Simulation summary

## LaCo2GeB in I4mm
DFT-r2SCAN results
mean interband ε2 from 800 to 2500 nm: 30

## YAgSn2Se4 in P2/m
r²SCAN+rVV10 results
distance to the next valence band: 0.98 eV